AlCu (P3m1, No. 156) by DFT-PBEsol -> density of electronic states g(E) within roughly 0.2 eV on either side of the Fermi level 0.314 states/eV per atom
MnTe (P63/mmc, No. 194), +2% biaxial strain in the (0001) plane, other dimensions held by WC (remark: doubtful) -> density of electronic states g(E) within roughly 0.2 eV on either side of the Fermi level 0.323 states/eV per atom
PdSn4 (Ccce, No. 68) by DFT-PBE (remark: doubtful) -> density of electronic states g(E) within roughly 0.2 eV on either side of the Fermi level 0.332 states/eV per atom
orthorhombic PtGe by WC -> density of electronic states g(E) within roughly 0.2 eV on either side of the Fermi level 0.245 states/eV per atom
Mg2Sn3O5 (R3m), on the lattice of Mg2Zn3O5 by rSCAN -> density of electronic states g(E) within roughly 0.2 eV on either side of the Fermi level 0.287 states/eV per atom
CrTaS2Se2 (P3m1, No. 156) by r²SCAN+rVV10 -> density of electronic states g(E) within roughly 0.2 eV on either side of the Fermi level 0.475 states/eV per atom
CaZrSb2 (R-3m, No. 166), on the lattice of CaZrBi2 by BLYP -> density of electronic states g(E) within roughly 0.2 eV on either side of the Fermi level 0.240 states/eV per atom, average Fermi velocity 4.529 10⁵ m/s
rocksalt NiO, -3% biaxial strain in the (110) plane by DFT-PBE -> density of electronic states g(E) within roughly 0.2 eV on either side of the Fermi level 0.599 states/eV per atom, average Fermi velocity 3.126 10⁵ m/s, spin polarization near E_F 0.83 %, largest atomic spin magnetic moment 1.391 Bohr magnetons, energy relative to the unstrained structure 12.14 meV per atom, half-trace of the in-plane stress tensor (compression negative) -7.019 GPa [expt.: unstrained NiO (Fm-3m): ordered moment 1.81 μB (single crystal, for Ni, form factor extrapolated to Q = 0, neutron diffraction)]
CdHgO2 (P4/mmm, No. 123) by r²SCAN+SOC -> density of electronic states g(E) within roughly 0.2 eV on either side of the Fermi level 0.143 states/eV per atom
Hf3GeSn2 (P-6m2, No. 187) by DFT-PBE -> density of electronic states g(E) within roughly 0.2 eV on either side of the Fermi level 0.457 states/eV per atom
Nb3NiZn (I4mm, No. 107), +1.6% uniaxial strain along [100] by DFT-PBE -> density of electronic states g(E) within roughly 0.2 eV on either side of the Fermi level 0.702 states/eV per atom, energy relative to the unstrained structure 1.370 meV per atom, uniaxial normal stress (compression negative) 1.985 GPa
A15 V3Co by DFT (LDA) (remark: doubtful) -> density of electronic states g(E) within roughly 0.2 eV on either side of the Fermi level 0.774 states/eV per atom
Ti3MoN2 (Imm2, No. 44), -1.5% uniaxial strain along [001] by DFT-r2SCAN -> density of electronic states g(E) within roughly 0.2 eV on either side of the Fermi level 0.633 states/eV per atom, energy relative to the unstrained structure 1.312 meV per atom, uniaxial normal stress (compression negative) -2.292 GPa
FeCoNi2 (R-3m) by AM05 -> density of electronic states g(E) within roughly 0.2 eV on either side of the Fermi level 1.055 states/eV per atom, average Fermi velocity 3.020 10⁵ m/s, spin polarization near E_F -64.26 %, largest atomic spin magnetic moment 2.370 Bohr magnetons
CsCl-type ScRu, +1.5% uniaxial strain along [110] by DFT-PBE -> density of electronic states g(E) within roughly 0.2 eV on either side of the Fermi level 0.944 states/eV per atom, average Fermi velocity 5.083 10⁵ m/s, energy relative to the unstrained structure 1.564 meV per atom, uniaxial normal stress (compression negative) 1.989 GPa
HfZr (P-6m2, No. 187), -4.5% biaxial strain in the (0001) plane, other dimensions held by DFT-PBEsol -> density of electronic states g(E) within roughly 0.2 eV on either side of the Fermi level 0.996 states/eV per atom, average Fermi velocity 3.376 10⁵ m/s, energy relative to the unstrained structure 72.35 meV per atom, half-trace of the in-plane stress tensor (compression negative) -12.45 GPa
Co3Cu (P-6m2) by DFT-PBE -> density of electronic states g(E) within roughly 0.2 eV on either side of the Fermi level 0.977 states/eV per atom, average Fermi velocity 2.783 10⁵ m/s, spin polarization near E_F -66.49 %, largest atomic spin magnetic moment 1.571 Bohr magnetons
CuPt-ordered InGaSb2 (R3m), -2% biaxial strain in the (11-20) plane by DFT-PBEsol -> density of electronic states g(E) within roughly 0.2 eV on either side of the Fermi level 0.031 states/eV per atom, energy relative to the unstrained structure 7.407 meV per atom, half-trace of the in-plane stress tensor (compression negative) -1.896 GPa
Hf2RhGa (Pmmm), on the lattice of Ti2RhGa by WC -> density of electronic states g(E) within roughly 0.2 eV on either side of the Fermi level 0.696 states/eV per atom, average Fermi velocity 4.429 10⁵ m/s
ZrSnSe4, sheet by DFT (LDA) -> density of electronic states g(E) within roughly 0.2 eV on either side of the Fermi level 0.202 states/eV per atom, in-plane ⟨Y_2D⟩ 48.12 N/m
InBAsSb (Pmm2, No. 25) by DFT (LDA) -> density of electronic states g(E) within roughly 0.2 eV on either side of the Fermi level 0.452 states/eV per atom, average Fermi velocity 6.358 10⁵ m/s
MnFePtCo5 (Pmmm, No. 47), +2% uniaxial strain along [010], other dimensions held by DFT-PBE -> density of electronic states g(E) within roughly 0.2 eV on either side of the Fermi level 1.181 states/eV per atom, spin polarization near E_F -48.10 %, largest atomic spin magnetic moment 3.125 Bohr magnetons, energy relative to the unstrained structure 4.395 meV per atom, uniaxial normal stress (compression negative) 5.866 GPa
IrCo2 (P-3m1, No. 164), +2.4% uniaxial strain along [0001] by DFT (LDA) (remark: not the ground state) -> density of electronic states g(E) within roughly 0.2 eV on either side of the Fermi level 1.420 states/eV per atom, average Fermi velocity 3.037 10⁵ m/s, spin polarization near E_F -10.67 %, largest atomic spin magnetic moment 1.435 Bohr magnetons, energy relative to the unstrained structure 9.095 meV per atom, uniaxial normal stress (compression negative) 10.54 GPa
MnFePd3Ni3 (P-4m2, No. 115), -2.4% biaxial strain in the (100) plane, other dimensions held by DFT-PBEsol -> density of electronic states g(E) within roughly 0.2 eV on either side of the Fermi level 0.672 states/eV per atom, spin polarization near E_F -35.02 %, largest atomic spin magnetic moment 3.571 Bohr magnetons, half-trace of the in-plane stress tensor (compression negative) -11.81 GPa